{"compound": "Li3AgNb4O12", "space_group": "R3", "method": "HSE", "theoretical bandgap [eV]": 4.00}
{"compound": "NaSnCl3", "space_group": "No. 33", "method": "r²SCAN", "ε∞": 3.63}
{"compound": "Zr3Nb2Ge3B", "space_group": "No. 193", "method": "r²SCAN", "fully quasi-harmonic mean linear thermal expansivity at T = 300 K computed with r2SCAN [10⁻⁶/K]": 7.3, "fraction of the positive thermal expansion cancelled by negative-Grüneisen phonons at 300 K (r2SCAN) [%]": 0.0}
{"compound": "CsBr3", "space_group": "No. 62", "method": "r2SCAN+rVV10", "magnetic moment [Bohr magnetons per atom]": 0.00}